First-principles data

Calculations on a Zn atom (neighbours O at 1.91, 1.96, 1.99 and 2.03 Å; nearest metal Zn at 3.05 Å) in InGaZnO4 (amorphous, quench rate = 270 K/ps) (defect-free, quenched sample 6) with r2SCAN ΔSCF (remark: not checked against measurements; a learned potential made the glass) yield a Zn 2p core-level binding energy shift relative to the Zn average in the defect-free film of -0.53 eV.
Calculations on a Zn atom (neighbours O at 1.83, 1.92 and 2.06 Å; nearest metal Zn at 2.81 Å) in amorphous Ga-Zn-O with Ga:Zn = 1:5 (defect-free, quenched sample 1) with HSE06 ΔSCF on r2SCAN geometries (remark: not checked against measurements; a learned potential made the glass) yield a Zn 2p core-level binding energy shift relative to the Zn average in the defect-free film of 0.89 eV.
With LAK ΔSCF on r2SCAN geometries, we obtain for a Zn atom (neighbours O at 1.92, 1.99, 2.06 and 2.16 Å; nearest metal Ga at 2.88 Å; 2.24 Å from the defect) at an O vacancy (charge +2; the missing O was bonded to 1 Ga and 3 Zn; nearest metals Zn at 2.2 Å, Zn at 2.4 Å, Ga at 2.4 Å, Zn at 2.6 Å and Ga at 3.1 Å) in amorphous oxide with a metal composition of In:Ga:Zn = 1:1:4 (remark: not checked against measurements; a learned potential made the glass; without the cell's charged background, about 0.2 eV higher per unit of positive charge) a Zn 2p core-level binding energy shift relative to the Zn average in the defect-free film of 0.72 eV.
With LAK ΔSCF on r2SCAN geometries, we obtain for a Zn atom (neighbours O at 1.89, 1.97, 2.04 and 2.11 Å; nearest metal Ga at 2.84 Å) in amorphous oxide with a metal composition of In:Ga:Zn = 4:2:3 (defect-free, quenched sample 5) (remark: not checked against measurements; a learned potential made the glass) a Zn 2p core-level binding energy shift relative to the Zn average in the defect-free film of 0.72 eV.